Calculated properties

At the r²SCAN level, the Si atom at the coherent Rh/Ru interface with Rh(111) ∥ Ru(0001) (solute coverage 1 atom per 0.75 nm², 1:1 coincidence cell, 0° rotation, Ru strained -0.6% and -0.6%) (remark: not checked against measurements; an idealized interface, with no sites tried inside the Ru) shows a ΔE_seg for the most stable segregation site, bulk Rh substitutional reference (negative = attractive) of 0.05 eV. At the PBEsol ΔSCF on r2SCAN+rVV10 geometries level, an N atom (in C4H14HfN3; bonded to 2 C and Hf; one of 2 alike) of the adsorbed product of the step O-Hf(C5H5)(NMe2)2* + NH3 → O-Hf(NH2)(NMe2)2* + CpH (earlier: HfCp(NMe2)3 binds at O-H and loses NMe2 as HNMe2) on α-cristobalite SiO2(101) with 4.9 single silanols per nm² (coverage 0.61 per nm²) (remark: not checked against measurements; the product may have lower forms) shows a N 1s core-level shift relative to N bonded to 2 C and one Hf in gas-phase CpHf(NMe2)3 of 0.03 eV.